When interstitial Cl in amorphous InGaZnO4 of low density (4.75 g/cm³) (mean over sites) is calculated with HSE06 + transition-state theory with r2SCAN prefactors (remark: a learned potential made the glass; not checked against measurements; a lower hop is often missed; one hop doesn't show how mobile it is), the log10 ν for the lowest-barrier Cl move to another site, ν in s⁻¹, q = -1, at 100 °C is 1.1, the log10 ν for the lowest-barrier Cl move to another site, ν in s⁻¹, q = -1, at 250 °C is 4.3 and the log10 ν for the lowest-barrier Cl move to another site, ν in s⁻¹, q = -1, at 400 °C is 6.0.